{"compound": "amorphous Ga-Zn mixed oxide with a molar Ga-to-Zn ratio of 1:5", "system": "O atom (bonded to 1 Ga and 3 Zn at 1.83 to 2.34 Å), melt-quench model no. 4, without defects", "method": "HSE06 on r²SCAN geometries", "remark": "such values missed their lab check; a learned potential made the glass", "quadrupole coupling C_Q of ¹⁷O [MHz]": 3.50}
{"compound": "m-ZrO2", "system": "Sr–Ti complex (Sr_Zr–Ti_Zr), charge -2, atom: O with 1 Ti at 1.78 Å, 1 Zr at 2.15 Å and 1 Sr at 2.38 Å, 1.8 Å from the defect", "method": "r²SCAN", "Bader charge of O (ground state) [e]": -1.19, "change in the Bader charge of O (from the perfect crystal) [e]": 0.11}
{"compound": "TiSi2", "space_group": "Fddd", "system": "Os incorporated on the Si sublattice", "method": "r²SCAN", "Bader charge of Os [e]": -1.31, "magnetic moment of Os [μB]": 0, "relaxation volume [Å³]": 3.5, "shortest Os-Si distance [Å]": 2.55, "shortest Os-Ti distance [Å]": 2.56}
{"compound": "w-InN", "system": "Pt at an interstitial site", "method": "r²SCAN", "remark": "the spin is unsure; a lower state may be missing", "unpaired electrons (charge +2)": 0.0, "unpaired electrons (charge +1)": 1, "local moment on the Pt atom (charge +1, in its PAW sphere) [μB]": 0.31}
{"compound": "HCN* dissociation to CN* + H* over Si-precovered, Si-terminated Mo3Si(110) (17.7 adatoms/nm²)", "system": "in-plane cell area 1.35 nm²", "method": "rev-vdW-DF2", "remark": "this method missed its lab check on clean surfaces' barriers; the surface itself rearranges; the search may have missed a lower arrangement of the layer; the clean surface was searched harder than the layer; the saddle is mainly another motion than the bond's breaking", "energy of the transition state less that on the clean surface, both relative to the gas [eV]": 0.60}
{"compound": "bare Cu(111)", "system": "N atom (bonded to 2 C and Si, and to Cu of the surface) of intact adsorbed SiH2(NMe2)2, coverage 1.14 per nm²", "method": "r²SCAN ΔSCF on r²SCAN+rVV10 geometries", "remark": "not checked against measurements", "core-level N 1s binding-energy shift (relative to N bonded to 2 C and Si in gaseous SiH2(NMe2)2, after adding the adsorbate-free surface's work function) [eV]": -0.24, "initial-state part of the N 1s shift (relative to N bonded to 2 C and Si in gaseous SiH2(NMe2)2, after adding the adsorbate-free surface's work function) [eV]": 2.33, "final-state (screening) part of the N 1s shift (relative to N bonded to 2 C and Si in gaseous SiH2(NMe2)2, after adding the adsorbate-free surface's work function) [eV]": -2.57}
{"compound": "gaseous SO2Br2", "system": "name: dibromodioxosulfur", "method": "binary-encounter-Bethe (BEB) theory on G0W0 levels//ωB97X-D3(BJ)", "remark": "not checked against measurements", "electron energy at the peak of the ionization cross section [eV]": 76}
{"compound": "two-layer ZrSSe-on-GaSe stack in AbbA CbA order, Se-Zr-S from the bottom within ZrSSe", "system": "atomic planes listed from the bottom, A/B/C for anions, layers strained to share one in-plane unit cell", "method": "HSE06-D3(BJ) on r²SCAN+rVV10 geometries", "remark": "not checked against measurements; sensitive to the layer spacing, which this method didn't relax", "energy relative to AbbA BaC stacking [meV per unit cell]": -25.57}
{"compound": "corundum (Al2O3)", "system": "C–Hf complex (C_O–Hf_Al), charge 0, spin 1/2, about C1 symmetry, nucleus: O with 4 Al at 1.86 to 1.97 Å, 2.63 Å from the atom with the most spin", "method": "r²SCAN on HSE06 geometries", "remark": "in a test radical the isotropic part was over 25% off the all-electron value", "isotropic ¹⁷O hyperfine coupling a [MHz]": -26.1, "axial ¹⁷O hyperfine coupling b (A∥ = a + 2b) [MHz]": -5.83}
{"compound": "Co-for-Zr substitution in a freestanding 1T-phase ZrSe2 monolayer", "method": "HSE", "remark": "depends on the cell's size; a hybrid suits the metal reservoir poorly; not checked against measurements", "formation energy when neutral (from hcp Co and hcp Zr) [eV]": 4.72}
{"compound": "baddeleyite-type HfO2", "system": "Cu incorporated on the Hf sublattice", "method": "r²SCAN with HSE06 band edges", "remark": "a further charge may be stable; this method missed its lab check", "highest stable charge [e]": 2}
{"compound": "Si(100)-(2×1):NH2,H (1 NH2 + 1 H per dimer, all NH2 on one side of the row)", "system": "reaction N-H* + Sn(NMe2)4 → N-Sn(NMe2)3* + HNMe2 (first ligand exchange), in-plane supercell area of 1.18 nm²", "method": "transition-state theory on r²SCAN+rVV10", "remark": "this method missed its lab check on barriers", "log10 of the rate constant of crossing the barrier in s⁻¹ (from the adsorbed state, 100 °C)": 7.0, "log10 of the rate constant of crossing the barrier in s⁻¹ (from the adsorbed state, 200 °C)": 8.2, "log10 of the rate constant of crossing the barrier in s⁻¹ (from the adsorbed state, 300 °C)": 8.9, "log10 of the rate constant of crossing the barrier in s⁻¹ (from the adsorbed state, 400 °C)": 9.5}